Simulation summary

Within TASK, a near-interface V_O–F defect in the m-HfO$_{2}$(001)/a-SiO$_{2}$ stack (0.5 Å inside the m-HfO$_{2}$ layer, measured from interface 2) (remark: one site in one model; a metastable level in HSE06; includes a wider rearrangement of the stack; the same calculation in HSE06 missed its lab check) is found to have a thermodynamic transition level ε(0/-1) referenced to the valence band maximum of monoclinic HfO$_{2}$ of 3.59 eV.